Compound, Space group, Case, experiment, Theory, Remark, Result
scandium sulfide Sc2S, P6_3mc, "neutral N_i, calculated in a cell of 24 atoms", -, LDA, -, density of states within about 0.4 eV of the Fermi energy 0.814 states/eV per atom
zirconium iron platinum antimonide Zr2FePtSb2, I-42d, -, -, PBEsol+DMFT, -, largest local d moment surviving at long times in the paramagnet 0.027 μB; max. instantaneous d moment 1.678 μB
niobium copper phosphide Nb6CuP2, P-62m, -, -, LDA, -, density of states within about 0.4 eV of the Fermi energy 0.743 states/eV per atom
CuInTe2 (copper indium telluride), I-42d, "Mn_In, doped with 25% manganese", "undoped CuInTe2 (chalcopyrite, I-42d): band gap = 0.95 eV (298 K)", DD-RSH-CAM, "doubtful: the moment doesn't fit the electron count, so bands are partly filled on this k-mesh", calculated largest gap near EF 0.851 eV; calculated occupied-unoccupied gap 0.000 eV; M_tot per cell 4.75 μB; max. atomic spin moment ms 4.686 μB
barium tin oxide BaSnO2, Pmmn, -, -, MS0, doubtful, average electron effective mass 0.95 mₑ
barium iron nitride BaFeN3, C2/m, "(010) face, 8.9 Å thin film", -, GGA-PBEsol, -, WF 2.8 eV
Ba2Cu2O3, -, "(100) film, about 13 Å thick (on the ordered crystal's own axes), with Sr for the outermost Ba", -, SG4, -, calculated band-gap energy 1.5 eV
Hf4IrAs, P4/mcc, "Ga substituting for As, 1 in 4", -, HSE, -, ΔE_sub 1.1 eV
ruthenium platinum phosphide RuPtP, F-43m, -, -, PET-MAD-S 1.6 (machine-learned potential), without LO-TO splitting, top zone-centre optical mode 303 cm⁻¹
Ti-Ta-Ni-Al compound Ti2TaNi2Al5, P4/mbm, "(101) face, 3.6 Å thin film", -, r²SCAN, -, density of states within about 0.2 eV of the Fermi energy 0.664 states/eV per atom
Hf4NbVGe4, P4/m, -, -, optB88-vdW, doubtful: it includes the strain energy of another functional's geometry, mixing energy relative to Hf2NbGe2 and Hf2VGe2 in the P4/mbm structure 3.800 meV/atom
zirconium titanium telluride Zr3TiTe8, R-3m, "atomically thin sheet, 1-layer-thick film", -, r2SCAN+D3(BJ), doubtful, density of states within about 0.2 eV of the Fermi energy 0.208 states/eV per atom
Zn2GaNO2, Cmc2_1, -, -, GGA-PBEsol, -, volume 12 Å³/atom
Au-Cu-In compound Au4Cu4In, I4/m, -, -, GGA-PBEsol, -, softest optical mode frequency at q = 0 (negative if unstable) 46.76 cm⁻¹
Gd4Sb3, I-43d, "In substituting for Sb, 1 in 12", -, HSE, -, density of states within about 0.4 eV of the Fermi energy 0.331 states/eV per atom; spin polarisation near the Fermi level 80.60 %; M_tot per cell 122 μB; max. atomic spin moment ms 7.436 μB
potassium yttrium oxide KYO2, P6_3/mmc, "(11-20) face, 6.9 Å thin film", -, N12-SX, -, VBM depth below vacuum 3.8 eV
CaZrP, P4/nmm, "(100) surface, 6.2 Å film", -, r²SCAN, -, WF 3.5 eV
NaBa4B3N6, Im-3m, "C substituting for N, 1 in 12", -, TASK, -, M_tot per cell 0.999 μB; max. atomic spin moment ms 0.330 μB
La-Au-Cu-Ga compound La2Au4CuGa3, P-4m2, -, -, rSCAN, -, density of states within about 0.4 eV of the Fermi energy 0.521 states/eV per atom
MgZnGe4O10, C2, -, -, N12, -, mixing energy relative to MgGe2O5 and ZnGe2O5 in the C2/c structure 0.112 meV/atom
CaAg2GeS4, I222, "(100) face, 10.2 Å thin film", -, r²SCAN, -, specific surface energy 0.3 J/m^2
Ti-Rh-Zn compound Ti3RhZn2, P4mm, "(110) face, 6.6 Å thin film", -, BLYP, doubtful: it includes the strain energy of another functional's geometry, specific surface energy 1.5 J/m^2
Al5As4Sb, Imm2, -, -, MACE-MPA-0 (machine-learned potential), -, incompressibility 74 GPa
strontium iridium cobalt boride SrIrCoB2, I-4m2, -, -, GGA-PBEsol, -, incompressibility 105 GPa